Computed values

At the PBEsol level, Co2ZrAs2 [No. 139] shows a ΔHf of -0.57 eV per atom.